PtAl2 (Fm-3m), off-center O on Pt's site; RPBE (remark: not checked against measurements; a lower pair with a displaced host atom isn't counted); formation energy relative to the most stable O site in the extreme Pt-rich limit, where a native defect has zero formation energy 0.43 eV
trigonal Cu₂Al₃ (P-3m1, No. 164), V(Al)–Oᵢ pair, vacant Al site, Wyckoff position 2d; PBEsol (remark: not checked against measurements; a lower pair with a displaced host atom isn't counted; only metastable, as the same atoms are lower as a pair); formation energy relative to the most stable O site in the extreme Cu-rich limit, where a native defect has zero formation energy 1.25 eV; formation energy relative to the most stable O site in the extreme Al-rich limit, where a native defect has zero formation energy 1.71 eV; defect formation energy relative to the lowest-energy O site, with chemical potentials halfway between their extremes 1.38 eV
orthorhombic ZrSi₂ (zirconium disilicide) (Cmcm, No. 63), Oᵢ; r2SCAN (remark: not checked against measurements); formation energy relative to the most stable O site in the extreme Si-rich limit, where a native defect has zero formation energy 0.63 eV
trigonal Ni₂Al₃ (P-3m1, No. 164), oxygen displaced off-center from the nickel lattice site; RPBE (remark: not checked against measurements; a lower pair with a displaced host atom isn't counted); formation energy relative to the most stable O site in the extreme Ni-rich limit, where a native defect has zero formation energy 0.22 eV